DFT results

Crystal	Space group	Case	Method	Remark	Result
bixbyite Sc2O3	-	interstitial Zr (Zr_i) diffusion, path: the lowest for long-range travel, charge +4	HSE	not checked against measurements	lowest principal value of the saddle's elastic dipole less the ground state's orientation average (positive if it expands the crystal) 4.2 eV; middle principal value of the saddle's elastic dipole less the ground state's orientation average (positive if it expands the crystal) 11.9 eV; highest principal value of the saddle's elastic dipole less the ground state's orientation average (positive if it expands the crystal) 13.1 eV
Ti2N	P42/mnm	interstitial Ar, under 1 bar of Ar, if no compound forms	RPBE on rescaled r2SCAN geometries	not checked against measurements	log10 of the solubility in Ar atoms per host atom (100 °C) -121.6; log10 of the solubility in Ar atoms per host atom (400 °C) -70.4; log10 of the solubility in Ar atoms per host atom (800 °C) -46.7
product complex of the gas-phase ligand exchange PtH(CH3)2Cp + AlH3 → PtH2(CH3)Cp + AlH2(CH3)	-	singlet spin state	PW6B95-D3(BJ)//ωB97X-D3(BJ)	not checked against measurements	enthalpy at 298 K relative to the separated reactants -116.1 kJ/mol
Si3Ge (space group P-4m2) in which Te replaces 3.12% of the Ge atoms (3.8×10²⁰ cm⁻³)	-	ordered alloy supercell, periodic charge-neutral doping, pristine r2SCAN lattice constants, SOC not included	TASK on r2SCAN geometries	not checked against measurements	shift on doping of the lowest level into which the conduction band edge splits -0.296 eV; spectral weight of the lowest level into which the conduction band edge splits 72 %; shift on doping of the second-lowest level into which the conduction band edge splits 0.252 eV; spectral weight of the second-lowest level into which the conduction band edge splits 22 %
amorphous Ga-Zn oxide (Ga:Zn = 5:1)	-	O atom (bonded to 2 Ga and 2 Zn at 1.85 to 2.13 Å), defect-free, quenched sample 6	HSE06 on r2SCAN geometries	such values missed their lab check; a learned potential made the glass	quadrupole coupling C_Q of ¹⁷O 3.78 MHz
InGaZnO4 (amorphous, quench rate = 3 K/ps)	-	O atom (neighbours Ga at 1.85 Å (which has 4 O), In at 2.02 Å (5 O), In at 2.13 Å (5 O)), pristine structure from quench run 8, 1 eV line broadening, absolute energy scale set by the measured peak of ZnO	r2SCAN with half a core hole	such values missed their lab check; a learned potential made the glass	onset of the O K-edge absorption (where the cross-section reaches 0.25 Mb) 531.69 eV; centroid of the O K-edge absorption (over 528 to 548 eV) 538.85 eV; peak energy of the O K-edge absorption (1st of 2 peaks) 533.7 eV; peak energy of the O K-edge absorption (2nd of 2 peaks) 538.4 eV
hydrogen transfer to the surface (Si3H8* → SiH3SiHSiH3* + H*) on Si-terminated C54-TiSi2(111) with an initial Br adatom density of 8.8 nm⁻²	-	supercell area of 1.36 nm²	optB88-vdW//rev-vdW-DF2	the same calculation in rev-vdW-DF2 missed its lab check on clean surfaces' barriers; the layer has a lower arrangement that the search missed; the surface itself rearranges; counts from the reactant's rearranged layer; the top may be too high, as its layer is in a higher form than the reactant's; the search may have missed a lower arrangement of the layer; may include a further rebuilding of the surface; the layer is metastable	energy of the transition state relative to the gas-phase reactant 1.69 eV
amorphous indium gallium zinc oxide with an atomic ratio of In:Ga:Zn = 2:1:1	-	O atom (bonded to 2 In and 2 Ga; to 2 In, 2 Ga and 1 Zn without the defect; 3.79 Å from the defect) at an O vacancy with one H 2.1 Å away (charge -1; as H on metal; the missing O was bonded to 2 Ga and 1 Zn; the metals nearest to the vacant site are Ga at 1.6 Å, Zn at 1.9 Å, Ga at 1.9 Å, Ga at 2.7 Å and Zn at 3.4 Å)	r²SCAN	such values missed their lab check; a learned potential made the glass; it may ionize in a larger cell; metals trap two of the electrons, and in HSE06 such forms are almost never as stable as charge +1; the sign means little, as η is near 1	quadrupole coupling C_Q of ¹⁷O -3.10 MHz; field-gradient asymmetry η 0.91
Al(CH3CH(CH2)CH3)3* decomposition to Al(CH3CH(CH2)CH3)2* and CH3CH(CH2)CH3* on the Al/Ru-terminated (110) surface of RuAl	-	-	rev-vdW-DF2	this method puts whole depositions too far uphill	reaction energy (each species adsorbed separately) -0.38 eV
cubic BAs	-	(Si_B + Vac_B) complex, ground-state structure at each charge state q	r²SCAN	not checked against measurements	lowest principal value of the elastic dipole (positive if it expands the crystal) (charge -2, Fermi level at the valence band top) 8.3 eV; middle principal value of the elastic dipole (positive if it expands the crystal) (charge -2, Fermi level at the valence band top) 10.8 eV; highest principal value of the elastic dipole (positive if it expands the crystal) (charge -2, Fermi level at the valence band top) 11.0 eV
insertion BCl3(g) + GeH2(g) → BCl2GeH2Cl(g)	-	-	PW6B95-D3(BJ)//ωB97X-D3(BJ)	-	reaction enthalpy at 298 K -142.2 kJ/mol
4H-SiC	P6_3mc	(Vac_Si + H_i) complex, at the h site of Si, total magnetic moment 1 μ_B for q = 0 and 2 μ_B for q = -1	HSE	may be a broken-symmetry spin state; the spin is unsure; such barriers missed their lab check, and real ones can be far lower	classical capture barrier from the configuration-coordinate curves (electron capture at charge 0) 1.93 eV; Marcus capture barrier (electron capture at charge 0) 1.85 eV; classical capture barrier from the configuration-coordinate curves (hole capture at charge -1) 1.39 eV; Marcus capture barrier (hole capture at charge -1) 1.29 eV
stibnite Sb2S3	Pnma	W on Sb's site, on the 4c site with 5 S neighbours at a mean 2.70 Å	HSE	the carriers may be the host's own	lowest stable charge -2 e
wurtzite Al0.75Sc0.25N with 2.08% Mg and 2.08% Hf on the cation sublattice	-	zero stress, one Al34Sc12HfMgN48 SQS supercell, best unconstrained minimum-energy path found for switching 48 f.u.	GGA-PBEsol	not checked against measurements	switching barrier 66.3 meV per formula unit
α-cristobalite SiO2(101) surface with 4.9 single silanol groups per nm²	-	O atom (in a molecule with no bond to the surface; bonded to P; accepting 2 H bonds from O) of intact adsorbed PO(OMe)3, adsorbed at an areal density of 0.61/nm²	r2SCAN ΔSCF on r2SCAN+rVV10 geometries	its lab check passed, but had no case like this	core-level O 1s binding energy (from the vacuum level of the adsorbate-free surface, calibrated to one measured line) 537.53 eV; core-level O 1s binding-energy shift (relative to the substrate's own line) -0.44 eV; initial-state part of the O 1s shift (relative to the substrate's own line) -0.37 eV; final-state (screening) part of the O 1s shift (relative to the substrate's own line) -0.07 eV
amorphous indium gallium zinc oxide with an atomic ratio of In:Ga:Zn = 3:1:1	-	O atom (bonded to 3 In and 1 Zn; 3.77 Å from the defect) at interstitial H (charge -1; as H on metal; nearest metals Zn at 1.6 Å, In at 1.9 Å, In at 3.0 Å, In at 3.4 Å and In at 3.5 Å)	r²SCAN	not checked against measurements; a learned potential made the glass; usually not the lowest form at this charge; without the cell's charged background, about 0.2 eV higher per unit of positive charge; with the core hole its sign may differ	initial-state O 1s binding-energy shift (relative to its element's mean in the defect-free film) 0.24 eV; initial-state O 1s binding-energy shift (relative to the same atom without the defect) 0.02 eV
gaseous Rh(SiClF2)Cl2	-	-	ωB97M-V//ωB97X-D3(BJ)	-	energy of the singlet relative to the triplet 0.8 kJ/mol
SiCl4 adsorbed at Co/Si-terminated CoSi(100) with 0.6 nm⁻² of pre-adsorbed iPr-dad	-	1.56 nm² cell, iPr-dad: 1,4-diisopropyl-1,4-diazabutadiene	r2SCAN+rVV10//rev-vdW-DF2	the same calculation in rev-vdW-DF2 missed its lab check on clean surfaces; the slab's lower magnetic state isn't used; the clean surface's cell may differ in width	change in adsorption energy from the clean surface (positive if weaker) -0.05 eV
rutile GeO2	P42/mnm	Zn on Ge's site, net spin 3 μB at charge +1 and 2 μB at charge 0	DD-r2SCAN + one-dimensional multiphonon theory with HSE06 coupling	other routes probably dominate; such values missed their lab check badly, and real capture can be far faster	direct multiphonon capture cross-section at 300 K (hole capture at charge 0) 3.1e-21 cm²
C	Fd-3m	S dopant on the C lattice site at the Shockley partial with 30° between its line and Burgers vector, Burgers vector 1/6⟨112⟩, line along ⟨110⟩, glide plane (111), core structure: glide set, with its core atoms paired along the line, one defect per 10.1 Å of line	dielectric-dependent r2SCAN hybrid on r2SCAN geometries	the same calculation in r2SCAN missed its lab check in Si	binding energy to the dislocation (positive if they attract, Fermi level at mid-gap, charge 0 at the core and +1 in the bulk) 3.82 eV
Mo(CO)6(ads) on the mixed Mo–Si termination of tetragonal MoSi2(110)	-	-	detailed balance with unit sticking on r2SCAN+rVV10//rev-vdW-DF2	the same calculation in rev-vdW-DF2 missed its lab check on binding energies	log10 of the desorption rate constant in s⁻¹ (200 °C) 4.7; log10 of the desorption rate constant in s⁻¹ (300 °C) 6.9; log10 of the desorption rate constant in s⁻¹ (400 °C) 8.5
rutile (TiO2)	-	point defect Fe_Ti, total magnetic moment 5 μB for q = -1 and 4 μB for q = -2	r²SCAN	depends on the cell's size; the host also self-traps holes; from an extrapolated curve; such barriers missed their lab check, and real ones can be far lower	Marcus capture barrier (hole capture at charge -2) 0.93 eV
bare tetragonal SrTiO3(001), SrO-ended	-	ordered monolayer of the amine C4H11N (R-NH2 → RNH2*, R = butyl), surface density 4.95 molecules per nm², 3 in each cell	rev-vdW-DF2	-	number of gauche bonds in the tails 0 per cell; mean number of bonds to the surface 1 per molecule; mean bond length from the molecule's N to the surface's Sr 2.73 Å
decomposition of surface-bound SiH3Cl to surface-bound SiH3 and Cl on Si-terminated PtSi(011) (b < a < c) bearing an Si precoverage of 15.8 per nm²	-	supercell area of 1.58 nm²	rev-vdW-DF2	this method missed its lab check on clean surfaces' barriers; the search may have missed a lower arrangement of the layer	activation barrier from the adsorbed reactant 0.46 eV; energy of the transition state relative to the gas-phase reactant 0.08 eV
N/Nb(110) with 4.3 N atoms nm⁻² adsorbed on the originally clean surface	-	removal of one surface atom as Nb(g), 0.92 nm² supercell	rev-vdW-DF2//r2SCAN+rVV10	not checked against measurements; an upper bound	removal energy (at the easiest site found, with any ligands taken from the surface) 8.53 eV
β-Si3N4	-	point defect Pt_Si, charge -2, atom: Si with 4 N at 1.69 to 1.80 Å and 1 Pt at 2.42 Å, 2.4 Å from the defect	r²SCAN	the ground state's spin is unsure	Bader charge of Si (ground state) 3.06 e; change in the Bader charge of Si (from the perfect crystal) -0.02 e
aminated monoclinic HfO2(001), with 3.8 bridging NH2 and 3.8 bridging OH per nm²	-	F atom (bonded to 2 Hf of the surface) of reacted HF (split into F (on Hf) and H (on N)), coverage 0.95 per nm²	r2SCAN+rVV10	the surface is metastable, as it has a lower form; other products may be lower	shortest bond length F-Hf (to the surface) 2.13 Å; longest bond length F-Hf (to the surface) 2.17 Å; height above the adsorbate-free surface's top heavy atom -0.2 Å
WS2	-	W recoil, 2H structure, 6-fold S coordination, 150 atoms per simulation cell, 0 K, r2SCAN+rVV10 lattice, initial velocity ≈3° from [-1010] and 38° from one of the atom's outgoing bond vectors, along a line missing the S 1.9 Å ahead by 1.5 Å, single 32.6 eV recoil event	PBEsol on r2SCAN geometries	not checked against measurements; may be off, as a trajectory didn't conserve energy well	potential energy over the perfect crystal's (at the trajectory's highest frame) 25.41 eV
orthorhombic Hf0.5Zr0.5O2 between TiN(111) electrodes with 5.6 more O per nm²	-	Cl on N's site (0.9 Å into the electrode from the electrode's outer plane that the polarization points towards; nearest its centre are Cl at 0.0 Å, Ti at 2.3 Å and Ti at 2.3 Å) in a stack	PBEsol on r2SCAN geometries	atoms' shifts narrowly missed their lab check; one small model of the interface; the oxide has a head-to-head domain wall	initial-state Ti 2p binding-energy shift caused by the defect (mean over 2 atoms 2.3 Å from the defect's centre, the lower in value of 2 sorts there) -0.51 eV; initial-state Ti 2p binding-energy shift caused by the defect (one atom 2.3 Å from the defect's centre, the higher in value of 2 sorts there) -0.38 eV; initial-state Ti 2p binding-energy shift caused by the defect (one atom 2.4 Å from the defect's centre) 0.03 eV; initial-state Ti 2p binding-energy shift caused by the defect (mean over 2 atoms 2.5 Å from the defect's centre) 0.03 eV; initial-state O 1s binding-energy shift caused by the defect (one atom 2.8 Å from the defect's centre) -0.10 eV; initial-state O 1s binding-energy shift caused by the defect (one atom 2.9 Å from the defect's centre) -0.14 eV
interstitial fluorine atom at the commensurate interface between tetragonal MoSi2(110) and the N-terminated (0001) surface of WC-type TaN	-	one impurity atom per 0.71 nm², near-coincidence match of 4:9 surface cells, in-plane rotation 0.1°, misfit accommodated by straining TaN 2.8% and 2.5%	r²SCAN	not checked against measurements; an idealized interface, with no sites tried inside the TaN; the fracture surfaces are metastable; the host has moments that may be an artifact	free-surface segregation energy from an interstitial site in bulk MoSi2 (negative if bound) (solute on the TaN fracture surface) -8.24 eV
Pt2Si	I4/mmm	isolated [001] nanowire with a diameter of 0.77 nm, made, Pt12Si6 per period, 18 atoms in total	r²SCAN	not checked against measurements; magnetic here, unlike the bulk, perhaps spuriously	excess energy over the bulk crystal (0 K) 0.966 eV/atom; excess energy per nominal surface area (0 K) 1.93 J/m²
ordered Hf0.5Zr0.5O2	Pc	(W_Hf + Y_Zr) complex, atomically ordered alloy, global-minimum geometry for each charge state q	DD-r2SCAN	the supercell may bias an open shell's anisotropy; not checked against measurements	lowest principal value of the elastic dipole (positive if it expands the crystal) (charge 0) 1.2 eV; middle principal value of the elastic dipole (positive if it expands the crystal) (charge 0) 2.6 eV; highest principal value of the elastic dipole (positive if it expands the crystal) (charge 0) 6.1 eV